Simulation summary

Formula, Space group, Method, Result, expt.
N6SiSr7, "Pbcn, no. 60", hybrid DFT (HSE06), calculated Eg^dir 2.20 eV, -
Sc3MoN4, I-43m, DFT (r2SCAN), calculated Eg^dir 1.05 eV, -
Ca3F3N, "Pm-3m, no. 221", hybrid DFT (HSE06), calculated Eg^dir 3.40 eV, -
ZnAlSbTe, Pmn21, r2SCANh, calculated Eg^dir 2.34 eV; calculated SOC-corrected band gap 2.10 eV; crystallographic density Dx 4.91 g/cc; E_compound − E_competing phases 11 meV atom⁻¹, -
ordered In1.5Ga0.5O3, "R-3, no. 148", DFT (r2SCAN), calculated Eg^dir 2.09 eV, -
Ag2BeS4Si, "I-4, no. 82", hybrid DFT (HSE06), calculated Eg^dir 3.56 eV, -
w-AlN, -, hybrid DFT (HSE06), calculated Eg^dir 5.62 eV, "band gap 6.2 eV (2H, direct)"
layered LiCoO2, R-3m, r2SCAN+U, calculated Eg^dir 2.94 eV, -
BiLi5S4, "P2/m, no. 10", hybrid DFT (HSE06), calculated Eg^dir 3.11 eV, -
Cl2Cu2O4Sr3, "I4/mmm, no. 139", r2SCANh, calculated Eg^dir 2.64 eV; calculated SOC-corrected band gap 1.77 eV; crystallographic density Dx 4.97 g/cc; E_compound − E_competing phases 1 meV atom⁻¹, -
CuO4V, "Imma, no. 74", r2SCAN+U+rVV10, calculated Eg^dir 1.00 eV, -
Cs2Pt3Se4, Fmmm, DFT (r2SCAN), calculated Eg^dir 1.64 eV, -